DFT results

Calculations on InGa$_3$S$_6$ (C2/m) with r²SCAN+rVV10 yield a net magnetic moment of 0.00 μB/atom.
With r²SCAN+rVV10, we obtain for Pt$_2$InGe (Pmmn) a net magnetic moment of 0.00 μB/atom.